Computed values

Within transition-state theory on HSE06-D3(BJ)//r²SCAN+rVV10, the reaction [C2H2N3]* + Mo(CO)6 → [C2H2N3]Mo(CO)5* + CO at a full inhibitor layer of 1,2,4-triazole (bound by triazole + OH* → C2H2N3* + H2O; 3.4 per nm²), less one molecule per cell, on amorphous SiO2 with 4.1 OH per nm² (1.45 nm² cell, gas at 10 Pa) (remark: not checked against measurements; from a constrained structure, not a true saddle; one patch of a glass that a learned potential made; the slab has a lower form; with estimated vibrations) is found to have a log10 of the net turnover frequency in s⁻¹ at 150 °C, neglecting competing reactions of -10.0, a log10 of the net turnover frequency in s⁻¹ at 250 °C, neglecting competing reactions of -8.2 and a log10 of the net turnover frequency in s⁻¹ at 350 °C, neglecting competing reactions of -6.9.